{"formula": "TaNb2Ru5", "sg": "Pbam", "xc": "DFT-r2SCAN", "remark": "metallic, and in good metals electrons carry most of the heat", "bulk modulus divided by modulus of rigidity": 2.37, "longitudinal elastic wave velocity (v_l) [km/s]": 5.90, "transverse sound velocity [km/s]": 3.06, "mean acoustic wave velocity [km/s]": 3.43, "Debye temperature (Θ_D) [K]": 412, "minimum lattice thermal conductivity [W m⁻¹ K⁻¹]": 1.1}
{"formula": "PPd3Sr", "sg": "P4/nmm", "xc": "DFT-r2SCAN", "remark": "metallic, and in good metals electrons carry most of the heat", "bulk modulus divided by modulus of rigidity": 2.76, "longitudinal elastic wave velocity (v_l) [km/s]": 4.53, "transverse sound velocity [km/s]": 2.24, "mean acoustic wave velocity [km/s]": 2.51, "Debye temperature (Θ_D) [K]": 283, "minimum lattice thermal conductivity [W m⁻¹ K⁻¹]": 0.71}
{"formula": "CaY4Sb5", "sg": "Immm", "xc": "r2SCAN+rVV10", "remark": "metallic, and in good metals electrons carry most of the heat", "bulk modulus divided by modulus of rigidity": 1.91, "longitudinal elastic wave velocity (v_l) [km/s]": 4.26, "transverse sound velocity [km/s]": 2.37, "mean acoustic wave velocity [km/s]": 2.64, "Debye temperature (Θ_D) [K]": 253, "minimum lattice thermal conductivity [W m⁻¹ K⁻¹]": 0.52}
{"formula": "Ba4As2O", "sg": "I4mm", "xc": "r2SCAN+rVV10", "bulk modulus divided by modulus of rigidity": 2.05, "longitudinal elastic wave velocity (v_l) [km/s]": 3.65, "transverse sound velocity [km/s]": 1.98, "mean acoustic wave velocity [km/s]": 2.21, "Debye temperature (Θ_D) [K]": 206, "minimum lattice thermal conductivity [W m⁻¹ K⁻¹]": 0.42}
{"formula": "MgPt3Sr2Zn4", "sg": "P-4m2", "xc": "DFT-r2SCAN", "remark": "metallic, and in good metals electrons carry most of the heat", "bulk modulus divided by modulus of rigidity": 3.42, "longitudinal elastic wave velocity (v_l) [km/s]": 3.61, "transverse sound velocity [km/s]": 1.66, "mean acoustic wave velocity [km/s]": 1.87, "Debye temperature (Θ_D) [K]": 205, "minimum lattice thermal conductivity [W m⁻¹ K⁻¹]": 0.52}
{"formula": "Lu4O12Zr3", "sg": "P1", "xc": "DFT-r2SCAN", "bulk modulus divided by modulus of rigidity": 2.28, "longitudinal elastic wave velocity (v_l) [km/s]": 6.04, "transverse sound velocity [km/s]": 3.18, "mean acoustic wave velocity [km/s]": 3.56, "Debye temperature (Θ_D) [K]": 454, "minimum lattice thermal conductivity [W m⁻¹ K⁻¹]": 1.3}
{"formula": "AgBaBiS3", "sg": "P2_1/m", "xc": "r2SCAN+rVV10", "bulk modulus divided by modulus of rigidity": 1.98, "longitudinal elastic wave velocity (v_l) [km/s]": 3.72, "transverse sound velocity [km/s]": 2.04, "mean acoustic wave velocity [km/s]": 2.28, "Debye temperature (Θ_D) [K]": 229, "minimum lattice thermal conductivity [W m⁻¹ K⁻¹]": 0.50}
{"formula": "AlNiTe", "sg": "R3m", "xc": "r2SCAN+rVV10", "remark": "metallic, and in good metals electrons carry most of the heat", "bulk modulus divided by modulus of rigidity": 1.72, "longitudinal elastic wave velocity (v_l) [km/s]": 3.79, "transverse sound velocity [km/s]": 2.17, "mean acoustic wave velocity [km/s]": 2.41, "Debye temperature (Θ_D) [K]": 266, "minimum lattice thermal conductivity [W m⁻¹ K⁻¹]": 0.62}
{"formula": "Sc7Zr2", "sg": "Cmcm", "xc": "DFT-r2SCAN", "remark": "metallic, and in good metals electrons carry most of the heat", "bulk modulus divided by modulus of rigidity": 1.75, "longitudinal elastic wave velocity (v_l) [km/s]": 5.49, "transverse sound velocity [km/s]": 3.12, "mean acoustic wave velocity [km/s]": 3.47, "Debye temperature (Θ_D) [K]": 356, "minimum lattice thermal conductivity [W m⁻¹ K⁻¹]": 0.78}
{"formula": "AgRhSe2", "sg": "P6_3/mmc", "xc": "DFT-r2SCAN", "bulk modulus divided by modulus of rigidity": 4.40, "longitudinal elastic wave velocity (v_l) [km/s]": 3.92, "transverse sound velocity [km/s]": 1.64, "mean acoustic wave velocity [km/s]": 1.85, "Debye temperature (Θ_D) [K]": 196, "minimum lattice thermal conductivity [W m⁻¹ K⁻¹]": 0.50}
{"formula": "AsP2Sc4", "sg": "Cmcm", "xc": "DFT-r2SCAN", "remark": "metallic, and in good metals electrons carry most of the heat", "bulk modulus divided by modulus of rigidity": 1.77, "longitudinal elastic wave velocity (v_l) [km/s]": 6.56, "transverse sound velocity [km/s]": 3.72, "mean acoustic wave velocity [km/s]": 4.14, "Debye temperature (Θ_D) [K]": 453, "minimum lattice thermal conductivity [W m⁻¹ K⁻¹]": 1.1}
{"formula": "MnO3Y", "sg": "P2_1/m", "xc": "r2SCAN+U", "bulk modulus divided by modulus of rigidity": 1.76, "longitudinal elastic wave velocity (v_l) [km/s]": 6.64, "transverse sound velocity [km/s]": 3.78, "mean acoustic wave velocity [km/s]": 4.20, "Debye temperature (Θ_D) [K]": 536, "minimum lattice thermal conductivity [W m⁻¹ K⁻¹]": 1.5}
{"formula": "BCuTa4", "sg": "P4/mcc", "xc": "DFT-r2SCAN", "remark": "metallic, and in good metals electrons carry most of the heat", "bulk modulus divided by modulus of rigidity": 1.92, "longitudinal elastic wave velocity (v_l) [km/s]": 5.07, "transverse sound velocity [km/s]": 2.81, "mean acoustic wave velocity [km/s]": 3.13, "Debye temperature (Θ_D) [K]": 381, "minimum lattice thermal conductivity [W m⁻¹ K⁻¹]": 0.99}
{"formula": "NaMgPSO3·9H2O", "sg": "P2_1", "xc": "r2SCAN+rVV10", "bulk modulus divided by modulus of rigidity": 3.06, "longitudinal elastic wave velocity (v_l) [km/s]": 5.41, "transverse sound velocity [km/s]": 2.58, "mean acoustic wave velocity [km/s]": 2.91, "Debye temperature (Θ_D) [K]": 416, "minimum lattice thermal conductivity [W m⁻¹ K⁻¹]": 1.4}
{"formula": "Al12Ti", "sg": "Im-3", "xc": "DFT-r2SCAN", "remark": "metallic, and in good metals electrons carry most of the heat", "bulk modulus divided by modulus of rigidity": 3.16, "longitudinal elastic wave velocity (v_l) [km/s]": 6.52, "transverse sound velocity [km/s]": 3.08, "mean acoustic wave velocity [km/s]": 3.46, "Debye temperature (Θ_D) [K]": 402, "minimum lattice thermal conductivity [W m⁻¹ K⁻¹]": 1.1}
{"formula": "CdI2-type Br2Co", "xc": "r2SCAN+U+rVV10", "bulk modulus divided by modulus of rigidity": 1.90, "longitudinal elastic wave velocity (v_l) [km/s]": 2.98, "transverse sound velocity [km/s]": 1.66, "mean acoustic wave velocity [km/s]": 1.84, "Debye temperature (Θ_D) [K]": 189, "minimum lattice thermal conductivity [W m⁻¹ K⁻¹]": 0.41}
{"formula": "SrIr2Ga9", "sg": "P6/mmm", "xc": "DFT-r2SCAN", "remark": "metallic, and in good metals electrons carry most of the heat", "bulk modulus divided by modulus of rigidity": 1.93, "longitudinal elastic wave velocity (v_l) [km/s]": 4.32, "transverse sound velocity [km/s]": 2.39, "mean acoustic wave velocity [km/s]": 2.66, "Debye temperature (Θ_D) [K]": 298, "minimum lattice thermal conductivity [W m⁻¹ K⁻¹]": 0.72}
{"formula": "BaSn2F10", "sg": "C2/c", "xc": "DFT-r2SCAN", "bulk modulus divided by modulus of rigidity": 2.29, "longitudinal elastic wave velocity (v_l) [km/s]": 3.26, "transverse sound velocity [km/s]": 1.71, "mean acoustic wave velocity [km/s]": 1.92, "Debye temperature (Θ_D) [K]": 235, "minimum lattice thermal conductivity [W m⁻¹ K⁻¹]": 0.63}
{"formula": "TiVCP", "sg": "P-3m1", "xc": "DFT-r2SCAN", "remark": "metallic, and in good metals electrons carry most of the heat", "bulk modulus divided by modulus of rigidity": 1.42, "longitudinal elastic wave velocity (v_l) [km/s]": 9.13, "transverse sound velocity [km/s]": 5.50, "mean acoustic wave velocity [km/s]": 6.08, "Debye temperature (Θ_D) [K]": 796, "minimum lattice thermal conductivity [W m⁻¹ K⁻¹]": 2.2}
{"formula": "C12H24N3O12Tb", "sg": "R3", "xc": "r2SCAN+rVV10", "bulk modulus divided by modulus of rigidity": 1.69, "longitudinal elastic wave velocity (v_l) [km/s]": 4.09, "transverse sound velocity [km/s]": 2.35, "mean acoustic wave velocity [km/s]": 2.61, "Debye temperature (Θ_D) [K]": 383, "minimum lattice thermal conductivity [W m⁻¹ K⁻¹]": 1.2}
{"formula": "SrNiRuB2", "sg": "I-4m2", "xc": "DFT-r2SCAN", "remark": "metallic, and in good metals electrons carry most of the heat", "bulk modulus divided by modulus of rigidity": 1.58, "longitudinal elastic wave velocity (v_l) [km/s]": 5.60, "transverse sound velocity [km/s]": 3.28, "mean acoustic wave velocity [km/s]": 3.64, "Debye temperature (Θ_D) [K]": 439, "minimum lattice thermal conductivity [W m⁻¹ K⁻¹]": 1.1}
{"formula": "FeIn3O10Ti2", "sg": "P2_1", "xc": "r2SCAN+U", "bulk modulus divided by modulus of rigidity": 2.12, "longitudinal elastic wave velocity (v_l) [km/s]": 7.29, "transverse sound velocity [km/s]": 3.93, "mean acoustic wave velocity [km/s]": 4.39, "Debye temperature (Θ_D) [K]": 580, "minimum lattice thermal conductivity [W m⁻¹ K⁻¹]": 1.7}
{"formula": "InMg2Pt", "sg": "P6_3/mmc", "xc": "DFT-r2SCAN", "remark": "metallic, and in good metals electrons carry most of the heat", "bulk modulus divided by modulus of rigidity": 2.58, "longitudinal elastic wave velocity (v_l) [km/s]": 4.22, "transverse sound velocity [km/s]": 2.13, "mean acoustic wave velocity [km/s]": 2.39, "Debye temperature (Θ_D) [K]": 264, "minimum lattice thermal conductivity [W m⁻¹ K⁻¹]": 0.65}
{"formula": "Pd3Pt2Zn", "sg": "Cmmm", "xc": "DFT-r2SCAN", "remark": "metallic, and in good metals electrons carry most of the heat", "bulk modulus divided by modulus of rigidity": 3.31, "longitudinal elastic wave velocity (v_l) [km/s]": 4.43, "transverse sound velocity [km/s]": 2.06, "mean acoustic wave velocity [km/s]": 2.32, "Debye temperature (Θ_D) [K]": 281, "minimum lattice thermal conductivity [W m⁻¹ K⁻¹]": 0.79}